Calculated properties

rev-vdW-DF2 on r2SCAN+rVV10 geometries predicts that one Ar atom in vitreous MgSiO3 (remark: not checked against measurements; a learned potential made the glass) has an incorporation energy at the lowest-energy site (relative to the isolated gas species, negative if bound, median of 5 supercells) of 0.47 eV.
r2SCAN on r2SCAN+rVV10 geometries predicts that one Ar atom in vitreous Ga2O3 (remark: not checked against measurements; a learned potential made the glass) has an incorporation energy at the lowest-energy site (relative to the isolated gas species, negative if bound, median of 5 supercells) of 1.16 eV.
PBE0-D3(BJ) on r2SCAN+rVV10 geometries gives one NH3 molecule in vitreous TiSi2O6 (remark: not checked against measurements; a learned potential made the glass; in some cells counted from a lower form of the glass) an incorporation energy at the lowest-energy site (relative to the isolated gas species, negative if bound, median of 5 supercells) of -1.09 eV.
r2SCAN on r2SCAN+rVV10 geometries gives one triplet O2 molecule in vitreous Na2Si2O5 (remark: not checked against measurements; a learned potential made the glass; the search can miss sites where the gas takes an electron or reacts) an incorporation energy at the lowest-energy site (relative to the isolated gas species, negative if bound, median of 5 supercells) of 0.10 eV.
r2SCAN on r2SCAN+rVV10 geometries gives one N2 molecule in vitreous Zr2Al2O7 (remark: not checked against measurements; a learned potential made the glass; for the intact gas, which may also react with the glass) an incorporation energy at the lowest-energy site (relative to the isolated gas species, negative if bound, median of 5 supercells) of 1.47 eV.
PBE0-D3(BJ) on r2SCAN+rVV10 geometries gives one Ne atom in vitreous Y2Si2O7 (remark: not checked against measurements; a learned potential made the glass) an incorporation energy at the lowest-energy site (relative to the isolated gas species, negative if bound, median of 5 supercells) of 0.12 eV.
r2SCAN+rVV10 gives one triplet O2 molecule in Si40O70 model of amorphous SiOₓ with x = 1.75 (remark: not checked against measurements; the glass is a bond-switching model; the search can miss sites where the gas takes an electron or reacts) an incorporation energy at the lowest-energy site (relative to the isolated gas species, negative if bound, median of 5 supercells) of -0.30 eV and a median of the minimum-energy-site solution energies of 5 cells (ZPVE included, free gas as reference, negative means bound) of -0.29 eV.
r2SCAN on r2SCAN+rVV10 geometries gives one He atom in vitreous WO3 (remark: not checked against measurements; a learned potential made the glass; its cells are open ones, with large voids; in some cells counted from a lower form of the glass) an incorporation energy at the lowest-energy site (relative to the isolated gas species, negative if bound, median of 3 supercells) of 0.00 eV.